Relaxed structures from a DFT study of a Ga dangling bond (backed by three N) near the interface of SiO2 on the polar faces of GaN

They can include metastable forms and reference structures, such as a clean host or a free molecule. Learned potentials proposed many of the starting structures, and made any amorphous part.

A reaction's end (Ga79H7N75O73SSi33, net moment 1 μB), relaxed in r2SCAN:
268
Lattice="11.4786 0 0 -0.4415 11.4701 0 0.483 -0.349 25.1699" pbc="T T T"
N 2.291 8.881 0.442
N 8.449 7.221 0.512
N 4.583 11.135 0.598
N 9.372 4.204 0.7
N 6.239 4.902 0.746
N 3.213 5.758 0.712
N 0.11 6.505 0.711
N 5.4 8.034 0.686
N 1.881 0.489 0.843
N 1 3.492 0.846
N 10.699 9.585 0.826
N 7.711 10.374 0.841
N 10.304 1.209 0.905
N 7.188 1.946 0.895
N 4.099 2.743 0.959
Ga 4.063 9.371 1.221
Ga 8.005 5.451 1.27
Ga 1.87 7.087 1.265
Ga 10.243 7.756 1.255
Ga 7.189 8.568 1.325
Ga 1.015 10.118 1.323
Ga 6.748 0.133 1.381
Ga 3.709 0.904 1.351
Ga 8.967 2.452 1.436
Ga 2.753 4.018 1.432
Ga 11.114 4.763 1.36
Ga 4.987 6.224 1.371
Ga 0.554 1.727 1.499
Ga 5.869 3.205 1.522
Ga 9.443 10.909 1.494
N 1.888 7.062 3.247
N 10.242 7.79 3.243
N 4.081 9.333 3.219
N 6.742 0.134 3.341
N 3.669 0.905 3.329
N 11.137 4.739 3.318
N 8.049 5.509 3.257
N 4.976 6.27 3.312
N 7.18 8.55 3.277
N 1.011 10.087 3.281
N 0.574 1.693 3.419
N 8.942 2.451 3.387
N 5.857 3.204 3.435
N 2.757 3.993 3.365
N 9.408 10.859 3.416
Ga 3.205 5.785 3.948
Ga 0.111 6.537 3.905
Ga 8.497 7.274 3.936
Ga 5.404 8.063 3.922
Ga 2.338 8.83 3.931
Ga 10.732 9.554 3.947
Ga 1.902 0.392 3.966
Ga 10.279 1.183 4.024
Ga 7.181 1.913 4.007
Ga 4.073 2.693 4.001
Ga 0.99 3.489 3.997
Ga 9.366 4.253 3.963
Ga 6.305 5.01 3.98
Ga 7.625 10.328 3.97
Ga 4.534 11.094 3.959
N 1.887 0.385 5.919
N 7.166 1.918 5.942
N 0.991 3.467 5.928
N 9.364 4.249 5.913
N 6.295 5.007 5.927
N 3.219 5.768 5.894
N 0.121 6.528 5.878
N 8.499 7.281 5.899
N 5.418 8.055 5.894
N 2.342 8.833 5.893
N 10.74 9.561 5.9
N 7.628 10.327 5.925
N 4.537 11.095 5.922
N 10.28 1.167 5.969
N 4.068 2.698 5.951
Ga 8.932 2.454 6.535
Ga 11.142 4.736 6.53
Ga 1.9 7.043 6.51
Ga 10.264 7.794 6.538
Ga 9.407 10.822 6.546
Ga 6.748 0.132 6.568
Ga 3.643 0.896 6.557
Ga 0.588 1.675 6.567
Ga 5.85 3.218 6.553
Ga 2.743 3.999 6.559
Ga 8.046 5.513 6.589
Ga 4.973 6.276 6.572
Ga 7.181 8.55 6.568
Ga 4.104 9.316 6.571
Ga 1.007 10.085 6.576
N 1.926 7.043 8.442
N 6.759 0.132 8.525
N 3.636 0.895 8.509
N 0.603 1.661 8.524
N 8.915 2.444 8.462
N 5.839 3.22 8.499
N 2.714 4.007 8.501
N 11.139 4.712 8.474
N 4.978 6.269 8.537
N 10.259 7.792 8.493
N 7.195 8.551 8.533
N 4.122 9.312 8.544
N 9.43 10.804 8.496
N 8.027 5.502 8.552
N 1.01 10.087 8.554
Ga 10.264 1.166 9.018
Ga 0.156 6.517 9.006
Ga 7.16 1.94 9.133
Ga 4.045 2.721 9.064
Ga 9.369 4.211 9.12
Ga 2.331 8.795 9.149
Ga 4.541 11.127 9.129
Ga 1.903 0.388 9.236
Ga 0.971 3.452 9.186
Ga 6.255 4.977 9.229
Ga 3.206 5.767 9.192
Ga 8.508 7.276 9.198
Ga 5.456 8.025 9.2
Ga 10.742 9.537 9.213
Ga 7.669 10.335 9.168
N 10.229 1.173 10.895
N 3.985 2.745 10.946
N 0.22 6.51 10.877
N 7.121 1.944 11.084
N 9.355 4.187 11.052
N 3.223 5.75 11.132
N 2.373 8.808 11.103
N 7.738 10.355 11.117
N 4.537 11.145 11.111
N 0.896 3.416 11.206
N 6.205 4.943 11.235
N 8.506 7.252 11.178
N 5.486 8.048 11.213
N 1.925 0.393 11.299
N 10.787 9.477 11.254
Ga 4.133 9.338 11.488
Ga 11.101 4.824 11.597
Ga 6.799 0.148 11.71
Ga 3.745 1.035 11.747
Ga 0.43 1.561 11.711
Ga 8.918 2.405 11.668
Ga 5.714 3.107 11.721
Ga 8.008 5.426 11.741
Ga 10.345 7.585 11.683
Ga 9.534 10.897 11.679
Ga 2.711 3.973 11.8
Ga 1.887 7.003 11.826
Ga 4.925 6.269 11.947
Ga 7.271 8.603 11.881
Ga 1.087 10.022 11.944
O 10.598 6.004 13.048
O 10.969 0.319 13.187
O 4.87 2.003 13.207
H 2.728 3.822 13.316
O 8.926 1.956 13.428
O 6.209 11.264 13.447
O 8.147 5.167 13.522
O 7.422 8.901 13.677
O 1.442 9.733 13.698
O 4.904 6.457 13.769
Si 9.55 5.511 14.205
Si 9.823 0.905 14.253
Si 7.09 10.316 14.401
O 8.514 11.084 14.741
Si 4.95 2.352 14.818
O 6.017 3.593 14.885
O 3.073 7.967 14.894
O 3.599 10.526 14.94
O 10.124 4.217 14.957
Si 2.378 9.438 14.963
Si 3.983 6.633 15.081
O 2.998 5.332 15.178
O 9.454 6.816 15.161
O 3.501 2.777 15.393
O 10.56 1.655 15.477
O 1.003 3.411 15.623
O 5.462 1.124 15.723
O 6.133 10.181 15.718
Si 10.908 3.183 15.916
Si 2.507 3.959 15.889
O 7.271 5.836 16.006
S 0.533 6.645 16.012
Si 4.761 11.009 15.973
Si 6.737 4.288 16.162
Si 8.422 6.946 16.379
O 1.607 9.617 16.365
O 4.764 6.776 16.537
O 8.176 8.533 16.635
O 7.904 3.311 16.693
H 1.597 6.652 16.819
O 10.529 9.843 16.875
H 11.167 6.533 17.043
O 5.597 4.416 17.314
O 10.368 3.351 17.455
O 2.572 4.194 17.468
Si 9.033 9.64 17.479
Si 0.532 9.656 17.545
O 4.245 10.765 17.488
O 8.135 10.976 17.663
O 9.081 6.453 17.782
Si 5.266 5.921 17.85
Si 8.835 3.205 18.026
O 0.6 8.336 18.508
O 0.902 10.933 18.494
O 6.606 6.417 18.673
O 8.583 1.822 18.804
Si 2.735 4.881 18.902
O 4.062 5.821 18.917
Si 4.887 -0.188 19.012
Si 8.021 0.318 18.97
Si 8.149 5.969 19.029
O 9.351 9.175 19.005
O 6.428 0.28 19.117
O 8.384 4.365 19.077
O 1.468 5.846 19.22
O 3.983 1.139 19.271
Si 1.053 7.34 19.705
O 2.892 3.643 19.905
O 4.053 10.047 20.018
Si 1.197 -0.121 20.059
Si 3.137 2.098 20.283
Si 9.43 10.098 20.347
O 8.152 11.081 20.32
O 1.66 1.402 20.352
O 8.65 6.631 20.405
O 2.374 7.98 20.373
O 10.697 11.091 20.47
O 11.275 7.137 20.725
Si 2.914 9.385 20.978
O 1.673 10.42 21.007
Si 9.783 7.368 21.302
O 9.48 8.951 21.472
O 3.997 2.226 21.643
O 5.36 0.057 22.32
O 3.278 9.023 22.527
Si 4.839 1.493 22.795
O 9.643 6.749 22.816
O 5.757 8.97 23.399
O 4.919 4.488 23.501
O 11.06 4.607 23.541
O 1.142 7.662 23.496
O 9.772 2.244 23.613
O 6.045 2.252 23.578
O 8.36 4.43 23.632
O 2.325 5.054 23.552
O 1.111 1.219 23.732
O 6.968 6.573 23.656
O 7.784 -0.235 23.8
O 4.271 6.929 23.793
O 8.333 8.645 23.828
Si 2.283 8.736 23.797
Ga 5.595 10.709 23.771
O 9.908 10.668 23.819
O 3.687 1.043 23.921
Ga 0.764 5.916 23.921
Si 8.522 7.058 23.941
O 1.594 10.22 23.879
Si 9.789 3.783 24.044
Ga 6.601 4.02 23.967
Ga 10.847 0.909 24.101
Si 3.773 5.4 24.084
Si 5.732 7.573 24.085
Si 8.442 10.181 24.239
Si 2.298 0.299 24.252
H 7.642 1.565 25.038
H 1.491 3.087 24.992
H 11.128 9.359 24.98
H 4.664 2.416 25.114

A reaction's end (Ga79H7N75O73SSi33, net moment 1 μB), relaxed in r2SCAN:
268
Lattice="11.4786 0 0 -0.4415 11.4701 0 0.483 -0.349 25.1699" pbc="T T T"
N 2.289 8.9 0.446
N 8.451 7.244 0.506
N 4.587 11.153 0.596
N 9.372 4.226 0.7
N 6.238 4.925 0.745
N 3.212 5.78 0.718
N 0.109 6.526 0.714
N 5.4 8.053 0.689
N 1.884 0.51 0.847
N 1.002 3.518 0.848
N 10.702 9.607 0.827
N 7.715 10.39 0.832
N 10.306 1.231 0.904
N 7.188 1.968 0.889
N 4.098 2.768 0.957
Ga 4.064 9.392 1.22
Ga 3.715 0.927 1.342
Ga 8.004 5.475 1.265
Ga 1.869 7.108 1.266
Ga 10.244 7.779 1.252
Ga 7.19 8.588 1.321
Ga 1.017 10.141 1.326
Ga 6.753 0.153 1.371
Ga 8.968 2.475 1.43
Ga 2.754 4.043 1.438
Ga 11.113 4.786 1.361
Ga 4.987 6.245 1.374
Ga 0.556 1.752 1.494
Ga 5.87 3.228 1.518
Ga 9.444 10.931 1.488
N 10.243 7.819 3.242
N 4.082 9.36 3.223
N 6.744 0.163 3.333
N 3.674 0.936 3.323
N 11.139 4.771 3.319
N 8.05 5.54 3.255
N 4.974 6.299 3.317
N 1.888 7.091 3.25
N 7.181 8.578 3.274
N 1.015 10.114 3.286
N 0.577 1.726 3.414
N 8.943 2.484 3.382
N 5.86 3.235 3.432
N 2.759 4.025 3.373
N 9.408 10.889 3.411
Ga 0.112 6.569 3.906
Ga 8.499 7.305 3.934
Ga 5.406 8.092 3.921
Ga 2.34 8.855 3.935
Ga 10.732 9.584 3.945
Ga 1.907 0.426 3.955
Ga 10.28 1.215 4.012
Ga 7.182 1.942 3.999
Ga 4.077 2.724 3.998
Ga 0.99 3.522 3.997
Ga 9.368 4.285 3.96
Ga 6.307 5.04 3.977
Ga 3.204 5.819 3.956
Ga 7.625 10.358 3.963
Ga 4.538 11.124 3.953
N 1.894 0.428 5.906
N 7.168 1.955 5.934
N 4.075 2.736 5.949
N 0.991 3.509 5.931
N 9.369 4.29 5.912
N 6.297 5.045 5.926
N 3.215 5.813 5.911
N 0.122 6.569 5.882
N 8.502 7.321 5.896
N 5.421 8.089 5.897
N 2.344 8.859 5.904
N 10.74 9.599 5.898
N 7.624 10.364 5.916
N 4.54 11.131 5.919
N 10.281 1.208 5.954
Ga 8.933 2.493 6.524
Ga 2.748 4.033 6.55
Ga 11.144 4.783 6.536
Ga 1.886 7.077 6.538
Ga 10.265 7.833 6.543
Ga 9.403 10.867 6.53
Ga 6.751 0.171 6.565
Ga 3.648 0.935 6.551
Ga 0.587 1.711 6.552
Ga 5.859 3.256 6.553
Ga 8.05 5.554 6.587
Ga 4.979 6.312 6.572
Ga 7.186 8.589 6.568
Ga 4.11 9.353 6.564
Ga 1.012 10.13 6.555
N 8.916 2.49 8.447
N 6.762 0.18 8.523
N 3.645 0.941 8.504
N 0.604 1.701 8.504
N 5.853 3.265 8.501
N 2.726 4.044 8.493
N 11.146 4.771 8.483
N 8.035 5.552 8.544
N 4.982 6.307 8.546
N 1.898 7.08 8.503
N 10.258 7.845 8.496
N 7.194 8.595 8.532
N 4.127 9.356 8.543
N 1.024 10.145 8.524
N 9.419 10.862 8.472
Ga 10.262 1.218 9.007
Ga 7.172 1.984 9.14
Ga 4.063 2.762 9.06
Ga 9.372 4.252 9.109
Ga 0.099 6.566 9.08
Ga 2.336 8.87 9.109
Ga 4.549 11.174 9.128
Ga 1.908 0.441 9.224
Ga 0.976 3.489 9.164
Ga 6.279 5.02 9.236
Ga 3.221 5.788 9.166
Ga 8.513 7.324 9.218
Ga 5.461 8.068 9.204
Ga 10.745 9.61 9.178
Ga 7.671 10.38 9.163
N 10.225 1.252 10.884
N 4.008 2.803 10.941
N 9.366 4.233 11.019
N 0.121 6.579 11.011
N 7.132 1.989 11.098
N 0.924 3.44 11.142
N 2.366 8.865 11.107
N 10.808 9.632 11.139
N 7.735 10.402 11.112
N 4.538 11.188 11.109
N 6.227 4.992 11.248
N 3.209 5.797 11.158
N 8.499 7.303 11.176
N 5.469 8.088 11.216
N 1.949 0.45 11.29
Ga 1.867 7.071 11.453
Ga 4.142 9.39 11.506
Ga 11.109 4.793 11.642
Ga 9.533 10.974 11.64
Ga 6.804 0.191 11.721
Ga 0.439 1.607 11.682
Ga 8.925 2.473 11.691
Ga 5.731 3.155 11.73
Ga 8.055 5.483 11.748
Ga 3.759 1.092 11.751
Ga 2.698 3.98 11.794
Ga 10.297 7.835 11.899
Ga 7.272 8.641 11.875
Ga 1.05 10.109 11.937
Ga 4.953 6.308 11.955
O 11 0.335 13.158
O 4.854 2.008 13.196
H 2.703 3.845 13.308
O 8.994 1.992 13.445
O 11.018 5.311 13.374
O 6.65 -0.164 13.458
O 8.32 5.028 13.47
O 7.347 8.908 13.671
O 1.434 9.689 13.659
O 4.908 6.413 13.77
Si 9.861 0.894 14.248
Si 9.682 5.283 14.275
Si 7.083 10.333 14.396
O 8.53 11.071 14.69
Si 4.914 2.321 14.82
O 2.997 7.862 14.781
O 6.022 3.523 14.911
Si 2.368 9.365 14.923
O 3.628 10.406 14.899
H 0.519 6.02 15.149
Si 3.964 6.574 15.072
O 9.522 6.705 15.073
O 3.007 5.254 15.151
O 3.442 2.727 15.354
O 9.921 4.135 15.371
O 10.604 1.566 15.511
O 5.382 1.073 15.715
O 0.946 3.416 15.732
O 6.152 10.195 15.731
Si 2.485 3.917 15.916
O 7.327 5.739 15.972
Si 4.737 10.954 15.963
Si 10.877 3.064 16.083
Si 6.759 4.211 16.19
S 0.765 6.597 16.331
Si 8.504 6.847 16.307
O 1.622 9.55 16.334
O 4.754 6.758 16.512
O 8.248 8.441 16.577
O 7.846 3.185 16.797
H 11.137 6.132 16.919
O 10.559 9.792 16.873
O 5.59 4.401 17.303
O 2.661 4.112 17.485
Si 0.562 9.591 17.534
Si 9.059 9.556 17.456
O 4.184 10.701 17.463
O 10.358 3.101 17.637
O 9.116 6.356 17.742
O 8.165 10.9 17.665
Si 5.274 5.907 17.83
Si 8.789 3.09 18.125
O 0.622 8.281 18.516
O 0.956 10.873 18.469
O 6.631 6.397 18.629
O 8.484 1.73 18.92
Si 2.768 4.846 18.901
O 4.08 5.809 18.911
Si 4.85 -0.259 18.989
Si 7.997 0.197 18.981
Si 8.167 5.924 18.997
O 9.362 9.08 18.983
O 6.407 0.121 19.084
O 8.371 4.316 19.114
O 1.488 5.777 19.241
O 4.004 1.104 19.259
Si 1.066 7.269 19.708
O 2.918 3.61 19.911
Si 1.195 -0.167 20.025
O 3.998 10 20.009
O 1.677 1.35 20.327
Si 3.149 2.061 20.267
Si 9.443 10.024 20.311
O 8.122 10.945 20.324
O 8.661 6.603 20.372
O 2.368 7.915 20.408
O 10.675 11.069 20.377
O 11.286 7.052 20.722
Si 2.876 9.339 20.983
O 1.616 10.353 21.006
Si 9.797 7.315 21.283
O 9.547 8.907 21.457
O 3.993 2.197 21.637
O 5.369 0.054 22.318
O 3.266 9.022 22.537
Si 4.845 1.488 22.791
O 9.63 6.725 22.807
O 5.763 8.979 23.399
O 4.91 4.491 23.511
O 11.064 4.615 23.544
O 1.123 7.683 23.511
O 6.047 2.259 23.571
O 9.773 2.258 23.617
O 8.355 4.433 23.634
O 2.322 5.073 23.559
O 1.119 1.243 23.736
O 6.97 6.587 23.66
O 7.79 -0.22 23.799
O 4.275 6.939 23.796
O 8.351 8.662 23.807
Si 2.27 8.752 23.806
Ga 5.604 10.716 23.77
O 9.917 10.686 23.815
O 3.7 1.044 23.928
Ga 0.759 5.932 23.92
Si 8.525 7.074 23.932
O 1.589 10.239 23.885
Si 9.787 3.797 24.044
Ga 6.597 4.028 23.963
Ga 10.855 0.927 24.098
Si 3.771 5.414 24.088
Si 5.733 7.585 24.087
Si 8.451 10.196 24.228
Si 2.302 0.316 24.255
H 7.643 1.588 25.033
H 1.495 3.117 24.994
H 11.135 9.382 24.98
H 4.658 2.447 25.111

A reaction's end (Ga79H7N75O73SSi33, net moment 1 μB), relaxed in r2SCAN:
268
Lattice="11.4786 0 0 -0.4415 11.4701 0 0.483 -0.349 25.1699" pbc="T T T"
N 2.266 8.879 0.431
N 8.431 7.237 0.499
N 4.563 11.136 0.587
N 9.344 4.214 0.69
N 6.217 4.913 0.735
N 3.189 5.765 0.705
N 0.083 6.51 0.704
N 5.382 8.038 0.674
N 1.85 0.487 0.844
N 0.975 3.501 0.839
N 10.676 9.592 0.815
N 7.689 10.375 0.815
N 10.28 1.22 0.897
N 7.16 1.953 0.883
N 4.072 2.757 0.957
Ga 10.22 7.766 1.245
Ga 4.04 9.373 1.208
Ga 3.686 0.913 1.328
Ga 7.98 5.466 1.258
Ga 1.844 7.09 1.256
Ga 7.166 8.576 1.316
Ga 0.991 10.118 1.319
Ga 6.727 0.138 1.365
Ga 8.938 2.462 1.423
Ga 2.725 4.031 1.431
Ga 11.085 4.77 1.352
Ga 4.962 6.232 1.364
Ga 0.529 1.737 1.491
Ga 5.844 3.216 1.514
Ga 9.417 10.917 1.476
N 8.014 5.53 3.248
N 1.854 7.076 3.238
N 10.208 7.807 3.232
N 4.048 9.346 3.209
N 6.709 0.151 3.325
N 3.641 0.923 3.312
N 11.103 4.757 3.309
N 4.94 6.288 3.305
N 7.145 8.568 3.266
N 0.981 10.099 3.276
N 0.543 1.713 3.409
N 8.906 2.472 3.373
N 5.825 3.225 3.426
N 2.724 4.013 3.364
N 9.372 10.875 3.399
Ga 1.875 0.411 3.946
Ga 3.17 5.806 3.947
Ga 0.076 6.556 3.896
Ga 8.463 7.296 3.927
Ga 5.369 8.08 3.915
Ga 2.306 8.841 3.925
Ga 10.696 9.571 3.934
Ga 4.501 11.11 3.945
Ga 10.243 1.202 4
Ga 7.144 1.93 3.993
Ga 4.042 2.711 3.99
Ga 0.956 3.511 3.99
Ga 9.331 4.274 3.951
Ga 6.269 5.03 3.973
Ga 7.589 10.348 3.956
N 1.857 0.416 5.895
N 10.236 1.196 5.941
N 7.12 1.945 5.929
N 4.033 2.726 5.941
N 0.951 3.501 5.923
N 9.322 4.28 5.902
N 6.248 5.037 5.922
N 3.174 5.801 5.898
N 0.074 6.557 5.867
N 8.455 7.314 5.889
N 5.374 8.079 5.889
N 2.303 8.845 5.889
N 10.697 9.588 5.885
N 7.579 10.356 5.909
N 4.497 11.118 5.911
Ga 3.61 0.926 6.545
Ga 0.545 1.699 6.532
Ga 8.887 2.482 6.51
Ga 2.71 4.027 6.548
Ga 11.099 4.773 6.526
Ga 1.84 7.062 6.523
Ga 10.221 7.822 6.533
Ga 0.972 10.115 6.541
Ga 9.36 10.855 6.519
Ga 6.703 0.161 6.561
Ga 5.811 3.248 6.551
Ga 8.001 5.547 6.574
Ga 4.928 6.306 6.577
Ga 7.134 8.581 6.56
Ga 4.062 9.342 6.564
N 8.862 2.479 8.433
N 6.706 0.173 8.522
N 3.607 0.939 8.499
N 0.553 1.688 8.479
N 5.8 3.261 8.502
N 2.685 4.044 8.49
N 11.089 4.754 8.472
N 7.974 5.549 8.532
N 1.836 7.06 8.467
N 10.203 7.838 8.487
N 7.13 8.593 8.524
N 4.068 9.346 8.542
N 0.979 10.13 8.503
N 9.369 10.852 8.461
N 4.92 6.306 8.552
Ga 10.213 1.209 8.985
Ga 7.119 1.98 9.134
Ga 4.01 2.761 9.071
Ga 0.938 3.474 9.13
Ga 9.306 4.245 9.082
Ga 0.056 6.557 9.074
Ga 2.272 8.827 9.115
Ga 4.494 11.158 9.133
Ga 1.864 0.43 9.19
Ga 6.215 5.019 9.233
Ga 3.146 5.805 9.198
Ga 8.449 7.325 9.191
Ga 5.398 8.066 9.216
Ga 10.704 9.605 9.154
Ga 7.618 10.374 9.152
N 10.176 1.243 10.863
N 3.955 2.804 10.963
N 9.28 4.225 11.005
N 0.035 6.546 10.981
N 7.086 1.989 11.091
N 0.881 3.425 11.109
N 2.284 8.816 11.06
N 10.773 9.626 11.133
N 7.685 10.405 11.102
N 4.485 11.173 11.132
N 1.905 0.455 11.227
N 6.172 4.995 11.249
N 3.132 5.815 11.157
N 8.406 7.318 11.153
N 5.398 8.096 11.243
Ga 11.039 4.76 11.506
Ga 4.026 9.371 11.517
Ga 0.4 1.596 11.649
Ga 9.492 10.967 11.618
Ga 6.752 0.191 11.708
Ga 3.703 1.082 11.734
Ga 8.88 2.453 11.674
Ga 5.688 3.159 11.743
Ga 7.989 5.496 11.728
Ga 1.761 7.05 11.731
Ga 2.645 4.01 11.788
Ga 10.208 7.829 11.783
Ga 7.195 8.664 11.888
Ga 1.059 10.114 11.882
Ga 4.873 6.3 11.957
O 11.032 0.346 13.117
O 4.881 2.101 13.232
H 2.574 3.952 13.317
O 9.101 2.086 13.448
O 10.943 4.99 13.379
O 6.72 0.003 13.477
O 8.292 5.157 13.481
H 11.385 7.718 13.492
O 1.823 9.965 13.539
H 0.246 5.654 13.683
O 7.327 9.022 13.676
O 4.878 6.306 13.789
S 1.114 7.141 13.919
Si 9.945 0.954 14.23
Si 9.607 5.214 14.354
Si 7.118 10.461 14.4
O 8.592 11.155 14.697
Si 4.977 2.468 14.838
O 6.143 3.616 14.932
O 3.508 8.206 14.902
Si 2.573 9.551 14.907
O 3.651 10.753 15.034
O 9.746 6.623 15.177
Si 4.11 6.713 15.151
O 3.51 2.992 15.297
O 9.836 4.054 15.417
O 2.929 5.583 15.411
O 10.78 1.611 15.458
O 5.44 1.292 15.837
O 0.95 3.673 15.756
O 6.217 10.373 15.758
Si 2.522 4.099 15.95
Si 10.939 3.099 16.098
O 7.539 5.688 16.055
Si 4.829 11.161 16.054
O 1.611 9.498 16.202
Si 6.874 4.193 16.262
Si 8.697 6.812 16.407
O 4.989 6.788 16.545
O 8.373 8.401 16.604
O 7.895 3.112 16.894
O 10.608 9.833 16.863
O 5.696 4.409 17.357
O 2.723 4.092 17.528
Si 0.625 9.56 17.462
Si 9.133 9.552 17.487
O 4.311 10.804 17.542
O 10.445 3.076 17.655
O 8.211 10.872 17.724
Si 5.406 5.921 17.875
O 9.282 6.359 17.851
Si 8.888 3.057 18.186
O 0.652 8.158 18.303
O 1.078 10.779 18.453
O 6.758 6.385 18.686
Si 2.865 4.868 18.918
O 4.168 5.844 18.909
O 8.637 1.7 19.002
O 9.47 9.066 19.003
Si 4.956 -0.211 19.081
Si 8.095 0.185 19.058
Si 8.287 5.907 19.064
O 6.51 0.17 19.205
O 8.487 4.298 19.164
O 1.567 5.791 19.182
O 4.111 1.149 19.342
Si 1.09 7.275 19.6
Si 1.28 -0.145 19.972
O 3.022 3.663 19.959
O 4.086 10.012 20.045
O 1.706 1.402 20.194
Si 3.187 2.098 20.287
O 2.343 8.02 20.289
Si 9.553 10.01 20.331
O 10.765 11.076 20.326
O 8.723 6.596 20.45
O 8.218 10.905 20.384
O 11.341 7.048 20.655
Si 2.91 9.374 20.969
O 1.72 10.469 21.019
Si 9.89 7.313 21.313
O 9.69 8.91 21.486
O 3.921 2.197 21.716
O 5.343 0.051 22.322
O 3.247 8.974 22.513
Si 4.819 1.476 22.824
O 9.699 6.736 22.843
O 5.748 8.967 23.384
O 4.899 4.478 23.498
O 11.06 4.575 23.537
O 2.309 5.065 23.543
O 1.103 7.66 23.493
O 6.028 2.245 23.591
O 9.745 2.24 23.609
O 8.343 4.426 23.613
O 6.977 6.583 23.64
O 1.105 1.221 23.721
O 7.769 -0.23 23.783
O 4.273 6.921 23.783
Si 2.252 8.726 23.789
O 8.345 8.656 23.773
Ga 5.585 10.701 23.767
O 9.899 10.681 23.806
Ga 0.738 5.91 23.915
Si 8.533 7.072 23.922
O 1.579 10.216 23.866
O 3.69 1.008 23.964
Si 9.768 3.78 24.035
Ga 6.585 4.02 23.959
Ga 10.838 0.919 24.093
Si 3.758 5.4 24.076
Si 5.729 7.57 24.071
Si 8.432 10.188 24.213
Si 2.279 0.29 24.254
H 7.611 1.576 25.027
H 1.468 3.1 24.985
H 11.11 9.365 24.968
H 4.637 2.443 25.113
